DFT results

Calculations on tetragonal LiCd2GaSe4 in #121 with PBEsol yield a second-order elastic constant C33 of 56.35 GPa, a second-order elastic constant C44 of 23.92 GPa, a highest phonon frequency at q = 0 for the cell used in the calculation of 328.7 cm^-1, a ν (Hill average) of 0.340, an aggregate compressional wave velocity VP of 3.629 km s⁻¹ and a polycrystalline transverse sound velocity of 1.787 km s⁻¹.
With PBEsol+SOC, we obtain for monoclinic CeY3S6 in #11 a total magnetic moment per atom of 0.08 μ_B/atom.